First-principles data

* the product complex of the gas-phase ligand exchange IrF6 + Al(CH3)2Cl → IrClF5 + Al(CH3)2F, quartet: ωB97X-D3(BJ) F-Cl Mayer bond order (additional bond between the two reactants) 0.13, total Hirshfeld charge on the first reactant's atoms -0.49 e, net spin population on the first reactant's atoms 1.70